DFT results

r²SCAN+rVV10 run on RhVS4 (space group Pnma, #62) finished: formation enthalpy = -0.78 eV per atom
DFT (r2SCAN) run on Ti2GeO2 (space group Pmmn) finished: formation enthalpy = -2.22 eV per atom
r²SCAN+rVV10 run on Ti2Ni3As4 (space group P2_1/m, #11) finished: formation enthalpy = -0.63 eV per atom
DFT (r2SCAN) run on HgZnO2 (space group R-3m) finished: formation enthalpy = -0.96 eV per atom
r²SCAN+rVV10 run on K4Mg2OsTaO6F6 (space group P3m1, #156) finished: formation enthalpy = -2.84 eV per atom
r²SCAN+rVV10 run on ZrAsF (space group P2, #3) finished: formation enthalpy = -2.31 eV per atom
DFT (r2SCAN) run on Cu5AuSnGe (space group Pmm2) finished: formation enthalpy = 0.03 eV per atom
r²SCAN+U run on ordered In1.5Al0.5O3 (space group R-3, #148), NSP calculation finished: formation enthalpy = -2.28 eV per atom
r²SCAN+rVV10 run on Cu3Ga2P4 (space group P-6m2, #187) finished: formation enthalpy = -0.15 eV per atom
DFT (r2SCAN) run on CoNi3Be4 (space group R3) finished: formation enthalpy = -0.20 eV per atom
DFT (r2SCAN) run on Ti2VGa (space group P-6m2) finished: formation enthalpy = -0.28 eV per atom
DFT (r2SCAN) run on Ba3YN3 (space group C2/m, #12) finished: formation enthalpy = -0.93 eV per atom